Task: estimate the r2SCAN+rVV10 result for the gold tin selenide AuSn5Se4 in No. 139.
Answer: Au 5d orbital occupancy per atom 9.6, occupied Au 5d band center relative to the Fermi level -4.87 eV, Sn 5s orbital occupancy per atom 1.8, occupied Sn 5s band center relative to the Fermi level -6.53 eV, Sn 5p orbital occupancy per atom 1.9 and Se 4p orbital occupancy per atom 4.5

Q: What does DFT-r2SCAN give for Zr3Fe2Ge4 in C2/m?
A: The Ge 4p orbital occupancy per atom is 3.0 and the occupied Ge 4p band center relative to the Fermi level is -3.76 eV.

Task: estimate the DFT-r2SCAN result for Sc5CS4 in No. 87.
Answer: Sc 3d orbital occupancy per atom 1.9, C 2p orbital occupancy per atom 3.5, occupied C 2p band center relative to the Fermi level -2.80 eV, S 3p orbital occupancy per atom 4.8 and occupied S 3p band center relative to the Fermi level -5.40 eV

Q: What does DFT-r2SCAN give for Ca2La3Ni2 in C2/m?
A: The La 5d orbital occupancy per atom is 2.5, the occupied La 5d band center relative to the Fermi level is -1.49 eV, the La 4f orbital occupancy per atom is 0.1, the occupied La 4f band center relative to the Fermi level is -1.47 eV, the Ni 3d orbital occupancy per atom is 8.9 and the occupied Ni 3d band center relative to the Fermi level is -1.96 eV.

Task: estimate the r2SCAN+rVV10 result for the sodium strontium bromide Na2Sr3Br8 in No. 12.
Answer: Br 4p orbital occupancy per atom 5.8 and DOS-weighted average of E − E_VBM over occupied Br 4p states -0.96 eV

Task: estimate the DFT-r2SCAN result for CsAsIF3 in C2/m.
Answer: Cs 5p orbital occupancy per atom 6.0, DOS-weighted average of E − E_VBM over occupied Cs 5p states -7.40 eV, As 4s orbital occupancy per atom 1.6, DOS-weighted average of E − E_VBM over occupied As 4s states -8.43 eV, As 4p orbital occupancy per atom 1.5 and DOS-weighted average of E − E_VBM over occupied As 4p states -5.45 eV

Q: What does r2SCAN+rVV10 give for the barium rhodium oxide Ba6RhO2 in No. 12?
A: The Ba 5p orbital occupancy per atom is 5.9, the occupied Ba 5p band center relative to the Fermi level is -13.91 eV, the Rh 4d orbital occupancy per atom is 9.1, the occupied Rh 4d band center relative to the Fermi level is -1.63 eV, the O 2p orbital occupancy per atom is 5.3 and the occupied O 2p band center relative to the Fermi level is -3.49 eV.

Q: What does DFT-r2SCAN give for AcRh3Sn2 intermetallic in No. 191?
A: The Ac 6d orbital occupancy per atom is 2.1, the occupied Ac 6d band center relative to the Fermi level is -3.05 eV, the Ac 5f orbital occupancy per atom is 0.5, the occupied Ac 5f band center relative to the Fermi level is -2.92 eV, the Rh 4d orbital occupancy per atom is 8.4 and the occupied Rh 4d band center relative to the Fermi level is -2.40 eV.

Q: What does DFT-r2SCAN give for ZrZnGaAl intermetallic in No. 47?
A: The Zr 4d orbital occupancy per atom is 3.6, the occupied Zr 4d band center relative to the Fermi level is -2.45 eV, the Zn 3d orbital occupancy per atom is 9.9, the occupied Zn 3d band center relative to the Fermi level is -7.75 eV, the Ga 4s orbital occupancy per atom is 1.1 and the occupied Ga 4s band center relative to the Fermi level is -7.10 eV.

Task: estimate the r2SCAN+rVV10 result for the thallium yttrium bromide Tl5YBr8 in No. 1.
Answer: Tl 6s orbital occupancy per atom 1.9, DOS-weighted average of E − E_VBM over occupied Tl 6s states -3.65 eV, Tl 6p orbital occupancy per atom 0.8, Y 4d orbital occupancy per atom 1.6, Br 4p orbital occupancy per atom 5.4 and DOS-weighted average of E − E_VBM over occupied Br 4p states -1.93 eV

Task: estimate the DFT-r2SCAN result for Gd5Rh3 in P63/mcm.
Answer: Gd 5d orbital occupancy per atom 2.0, occupied Gd 5d band center relative to the Fermi level -2.13 eV, Gd 4f orbital occupancy per atom 7.0, occupied Gd 4f band center relative to the Fermi level -5.34 eV, Rh 4d orbital occupancy per atom 8.4 and occupied Rh 4d band center relative to the Fermi level -2.51 eV

Task: estimate the DFT-r2SCAN result for Ti2CrIn intermetallic in No. 123.
Answer: In 5p orbital occupancy per atom 2.5 and occupied In 5p band center relative to the Fermi level -2.94 eV

Task: estimate the DFT-r2SCAN result for Ba2HoReO6 in Fm-3m.
Answer: Ba 5p orbital occupancy per atom 5.9, occupied Ba 5p band center relative to the Fermi level -13.17 eV, Ho 5d orbital occupancy per atom 1.4, occupied Ho 5d band center relative to the Fermi level -4.77 eV, Re 5d orbital occupancy per atom 4.3 and occupied Re 5d band center relative to the Fermi level -4.99 eV

Task: estimate the DFT-r2SCAN result for the calcium silver fluoride CaAg3F12 in No. 167.
Answer: Ag 4d orbital occupancy per atom 8.8, occupied Ag 4d band center relative to the Fermi level -3.18 eV, F 2p orbital occupancy per atom 5.5 and occupied F 2p band center relative to the Fermi level -1.91 eV

Q: What does DFT-r2SCAN give for the cesium sodium lead oxide CsNa3PbO4 in No. 2?
A: The O 2p orbital occupancy per atom is 5.1 and the DOS-weighted average of E − E_VBM over occupied O 2p states is -0.77 eV.

Task: estimate the DFT-r2SCAN result for Ti2CoNiPt2Al2 in No. 115.
Answer: Pt 5d orbital occupancy per atom 8.9, occupied Pt 5d band center relative to the Fermi level -4.78 eV, Al 3p orbital occupancy per atom 2.6 and occupied Al 3p band center relative to the Fermi level -4.05 eV

Q: What does r2SCAN+U give for MgV6O15 in Cm?
A: The V 3d orbital occupancy per atom is 2.9, the occupied V 3d band center relative to the Fermi level is -5.03 eV, the O 2p orbital occupancy per atom is 4.8 and the occupied O 2p band center relative to the Fermi level is -4.48 eV.

Task: estimate the DFT-r2SCAN result for KCrO3Cl (potassium trioxochlorochromate) in No. 14.
Answer: K 3p orbital occupancy per atom 6.0, DOS-weighted average of E − E_VBM over occupied K 3p states -10.65 eV, Cr 3d orbital occupancy per atom 4.0, DOS-weighted average of E − E_VBM over occupied Cr 3d states -3.26 eV, Cl 3p orbital occupancy per atom 5.4 and DOS-weighted average of E − E_VBM over occupied Cl 3p states -1.42 eV

Q: What does r2SCAN+rVV10 give for Y5C2I9 in P21/c?
A: The Y 4d orbital occupancy per atom is 1.9, the C 2p orbital occupancy per atom is 3.3, the I 5p orbital occupancy per atom is 5.3 and the DOS-weighted average of E − E_VBM over occupied I 5p states is -2.93 eV.

Q: What does r2SCAN+rVV10 give for the lanthanum gallium telluride La5Ga2Te2 in No. 64?
A: The La 5d orbital occupancy per atom is 2.1, the occupied La 5d band center relative to the Fermi level is -1.86 eV, the La 4f orbital occupancy per atom is 0.1, the occupied La 4f band center relative to the Fermi level is -1.51 eV, the Ga 4s orbital occupancy per atom is 1.1 and the occupied Ga 4s band center relative to the Fermi level is -5.72 eV.

Task: estimate the DFT-r2SCAN result for LiInAs2O7 in C2.
Answer: As 4p orbital occupancy per atom 1.2, DOS-weighted average of E − E_VBM over occupied As 4p states -4.44 eV, O 2p orbital occupancy per atom 5.0 and DOS-weighted average of E − E_VBM over occupied O 2p states -2.03 eV

Task: estimate the DFT-r2SCAN result for the calcium lanthanum platinum silicide CaLaPt2Si2 in No. 164.
Answer: La 5d orbital occupancy per atom 2.0, occupied La 5d band center relative to the Fermi level -2.64 eV, La 4f orbital occupancy per atom 0.2, occupied La 4f band center relative to the Fermi level -1.97 eV, Pt 5d orbital occupancy per atom 9.0 and occupied Pt 5d band center relative to the Fermi level -3.81 eV

Q: What does r2SCAN+rVV10 give for CsK4AuBi2 in P63/mmc?
A: The Cs 5p orbital occupancy per atom is 6.0, the DOS-weighted average of E − E_VBM over occupied Cs 5p states is -9.78 eV, the K 3p orbital occupancy per atom is 6.0, the DOS-weighted average of E − E_VBM over occupied K 3p states is -14.97 eV, the Au 5d orbital occupancy per atom is 9.8 and the DOS-weighted average of E − E_VBM over occupied Au 5d states is -3.65 eV.

Q: What does DFT-r2SCAN give for Mn(N2H4)(SO4) in No. 56?
A: The S 3p orbital occupancy per atom is 1.2, the DOS-weighted average of E − E_VBM over occupied S 3p states is -8.36 eV, the O 2p orbital occupancy per atom is 5.0 and the DOS-weighted average of E − E_VBM over occupied O 2p states is -5.13 eV.

Task: estimate the DFT-r2SCAN result for the scandium molybdenum nitride Sc3MoN4 in No. 13.
Answer: Sc 3d orbital occupancy per atom 1.5, DOS-weighted average of E − E_VBM over occupied Sc 3d states -3.83 eV, Mo 4d orbital occupancy per atom 4.4, DOS-weighted average of E − E_VBM over occupied Mo 4d states -3.35 eV, N 2p orbital occupancy per atom 4.2 and DOS-weighted average of E − E_VBM over occupied N 2p states -4.06 eV

Task: estimate the DFT-r2SCAN result for CeIn2 intermetallic in No. 74.
Answer: Ce 5d orbital occupancy per atom 2.1, occupied Ce 5d band center relative to the Fermi level -1.73 eV, Ce 4f orbital occupancy per atom 1.1, occupied Ce 4f band center relative to the Fermi level -0.47 eV, In 5s orbital occupancy per atom 1.0 and occupied In 5s band center relative to the Fermi level -5.82 eV

Q: What does DFT-r2SCAN give for the scandium zirconium germanide ScZrGe2 in No. 13?
A: The Ge 4p orbital occupancy per atom is 3.0 and the occupied Ge 4p band center relative to the Fermi level is -3.18 eV.

Q: What does DFT-r2SCAN give for Suzuki-type Li6MgBr8?
A: The Br 4p orbital occupancy per atom is 5.7 and the DOS-weighted average of E − E_VBM over occupied Br 4p states is -1.29 eV.

Task: estimate the DFT-r2SCAN result for V2Rh2Au intermetallic in No. 127.
Answer: V 3d orbital occupancy per atom 3.8, occupied V 3d band center relative to the Fermi level -2.09 eV, Rh 4d orbital occupancy per atom 8.3, occupied Rh 4d band center relative to the Fermi level -3.29 eV, Au 5d orbital occupancy per atom 9.6 and occupied Au 5d band center relative to the Fermi level -4.71 eV

Task: estimate the DFT-r2SCAN result for the lithium yttrium titanium sulfide Li3Y3TiS8 in No. 166.
Answer: Y 4d orbital occupancy per atom 1.8, Ti 3d orbital occupancy per atom 2.5, S 3p orbital occupancy per atom 4.8 and DOS-weighted average of E − E_VBM over occupied S 3p states -1.95 eV

Q: What does r2SCAN+U give for Cu6MgOF11 in P1?
A: The Cu 3d orbital occupancy per atom is 9.3, the DOS-weighted average of E − E_VBM over occupied Cu 3d states is -3.89 eV, the O 2p orbital occupancy per atom is 5.1, the DOS-weighted average of E − E_VBM over occupied O 2p states is -4.14 eV, the F 2p orbital occupancy per atom is 5.7 and the DOS-weighted average of E − E_VBM over occupied F 2p states is -5.02 eV.

Task: estimate the r2SCAN+rVV10 result for CuMo6Te6 in C2/m.
Answer: Te 5p orbital occupancy per atom 4.3 and occupied Te 5p band center relative to the Fermi level -2.95 eV